Simulation summary

- amorphous mixed oxide of indium, gallium and zinc in the atomic proportions 1:2:1, O atom (bonded to 3 In and 1 Zn; 3.48 Å from the defect) at an O vacancy (charge +2; the missing O was bonded to 1 In and 2 Zn; nearest metals Zn at 2.0 Å, In at 2.0 Å, Zn at 2.1 Å, Ga at 3.5 Å and In at 3.7 Å): DFT-r2SCAN (remark: such values missed their lab check; a learned potential made the glass; includes a lasting rearrangement of the glass; the sign means little, as η is near 1) C_Q (e²qQ/h) of ¹⁷O -2.79 MHz, asymmetry ηQ of the quadrupole coupling tensor 0.92
- β-Ga2O3, Re_Ga defect, charge +1, spin 3/2, on the Ga site with 6 O at a mean 2.00 Å, about Cs symmetry, nucleus: Ga with 6 O at 1.91 to 2.13 Å, 3.11 Å from the atom with the most spin, mean of 2 alike: r2SCAN on HSE06 geometries (remark: the isotropic part lacks core polarization; in a test radical the isotropic part was over 25% off the all-electron value) Fermi contact term for ⁶⁹Ga 58.1 MHz, ⁶⁹Ga anisotropic hyperfine parameter b (A∥ = a + 2b) 1.27 MHz
- Si0.5Ge0.5(100)-(2×1), with one H on each dimer atom, S atom (in F3S; bonded to 3 F, and to Ge of the surface) of reacted SF4 (split into F3S (on Ge) and F (on Si)), coverage 0.82 per nm²: PBEsol ΔSCF on r2SCAN+rVV10 geometries (remark: its lab check passed, but had no case like this; one random arrangement of the alloy; other products may be lower; less sure, as electrons probably drifted into a level that the hole pulls down) binding energy Eb of the sulfur 2p3/2 level with respect to the vacuum level of the surface without adsorbates (calibrated to one measured line) 170.85 eV
- the reaction Rh(C2H4)2(acac)* → Rh(C2H4)2* + acac* on Rh(211) precovered with 7.9 NH per nm², 1.78 nm² cell, acac: acetylacetonate: rev-vdW-DF2 (remark: this method missed its lab check on clean surfaces' barriers) forward activation barrier from the adsorbed reactant 1.88 eV, transition-state energy referenced to the vapour-phase reactant 0.63 eV
- a free-standing (011) film of 12 cation layers cut from polar orthorhombic (Pca21) HfO2, polar axis c, with 1 × (OH⁻ added on the positive face and H⁺ added on the negative face) per 37 Å² cell: PBEsol on r2SCAN+rVV10 geometries (remark: not checked against measurements; the bare film is only metastable) E_ads per charge pair put on the faces of the bare film by taking up H2O (negative if favourable) -3.556 eV
- ordered Hf0.5Zr0.5O2 in Pc, V_O–La_Zr, polar orthorhombic phase, Hf and Zr in alternate (001) planes, charge +1, on the O site with 2 Zr at 2.04 to 2.16 Å and 1 Hf at 2.13 Å, atom: Hf with 6 O at 2.02 to 2.15 Å, 2.4 Å from the defect: HSE06 ΔSCF on r2SCAN geometries (remark: such values missed their lab check, which had only other elements; the frozen core may make Hf's shifts 10 to 20% too large) ΔEB(Hf 4f) relative to the perfect crystal 0.21 eV
- gaseous Ir(SiH3)(CO)2, name: dicarbonyl(silyl)iridium: G0W0@ωB97X-D3(BJ)//ωB97X-D3(BJ) (remark: not checked against measurements) binding energy of occupied level 7, counted from the highest, with levels of like energy grouped 12.4 eV, binding energy of occupied level 8, counted from the highest, with levels of like energy grouped 15.1 eV, binding energy of occupied level 9, counted from the highest, with levels of like energy grouped 16.1 eV, binding energy of occupied level 10, counted from the highest, with levels of like energy grouped 17.1 eV, binding energy of occupied level 11, counted from the highest, with levels of like energy grouped 17.8 eV, binding energy of occupied level 12, counted from the highest, with levels of like energy grouped 19.1 eV
- third transition state in the aqueous cleavage of the Ge-O bond of Ge(OH)3-OSiH3 (a cluster model of SiGe's oxide) by HF, 6 further explicit waters, etchant at 1 mol/L, associative path; at this point: Ge-O breaks: B3LYP-D4/C-PCM Ge–O_LG distance (LG: leaving group) 2.514 angstrom, unsigned wavenumber of the imaginary mode 101 1/cm
- amorphous mixed oxide of indium, gallium and zinc in the atomic proportions 3:2:1, O atom (bonded to 3 Ga at 1.88 to 2.05 Å), pristine, quenched model 3: DFT-r2SCAN (remark: such values missed their lab check; a learned potential made the glass) C_Q (e²qQ/h) of ¹⁷O 4.84 MHz, asymmetry ηQ of the quadrupole coupling tensor 0.57
- the reaction N(CH3)3* → CH3N(CH2)CH3* + H* on Al/Cu-terminated θ-CuAl2(101): rev-vdW-DF2 length of the breaking C-H bond in the transition state 1.67 angstrom, magnitude of the TS imaginary frequency with the slab atoms held fixed 1119 1/cm, transition-state net Bader charge of the adsorbate -0.50 e, ZPE correction to the forward barrier -0.18 eV
- amorphous oxide of In and Zn in the atomic ratio 1:3, In atom (bonded to 5 O; 2.71 Å from the defect) at interstitial H (charge +1; as a hydroxyl; nearest metals Zn at 2.3 Å, In at 2.5 Å, In at 2.5 Å, In at 2.7 Å and In at 2.8 Å): DFT-r2SCAN (remark: not checked against measurements; a learned potential made the glass; without the cell's charged background, about 0.2 eV higher per unit of positive charge; with the core hole its sign may differ) initial-state contribution to the In 1s binding energy shift from the average over In atoms in the defect-free film -0.15 eV, initial-state In 1s core-level binding energy shift relative to the same atom in the defect-free structure 0.39 eV
- low-cristobalite SiO2(101) carrying 4.9 single (Q³) SiOH groups per 100 Å², reaction O-Si(NCO)3* + H2O → O-Si(NCO)2(OH)* + HNCO (co-reactant's ligand exchange; following O-H* + Si(NCO)4 → O-Si(NCO)3* + HNCO; the grafted Si is bonded to one O of the surface), calculated in a cell of 1.63 square nanometers: HSE06-D3(BJ)//r2SCAN+rVV10 lowest unoccupied eigenvalue of the final-state slab (E_vac = 0, any gas-phase product removed) -1.37 eV